DFT results

Compound & Space group & System & Functional & Electron mobility averaged over all directions at 300 K [cm²/(V s)] & 300 K electron mobility averaged within the strain plane [cm²/(V s)] & Electron mobility perpendicular to the strained plane at 300 K [cm²/(V s)] & μh (300 K, directional average) [cm²/(V s)] & in-plane averaged hole mobility μh (strained plane, T = 300 K) [cm²/(V s)] & μh (300 K, perpendicular to the strained plane) [cm²/(V s)] \\
\hline
AuCs & Pm-3m & +0.5% biaxial strain in the (001) plane & PBEsol on HSE06 bands + spin-orbit coupling & 164.0 & 168.6 & 154.9 & 372.4 & 367.7 & 381.7 \\